With PBEsol, we obtain for delta-HfH$_{2}$ a ρ of 11.76 g/cc, a mean NN distance of 2.023 Å, a lattice constant a of 4.672 Å and an average distance from the Hf site to its 8 nearest neighbors of 2.023 Å. Experiment gives HfH2 (tetragonal, I4/mmm) a density of 11.4 g/cm³ (298 K).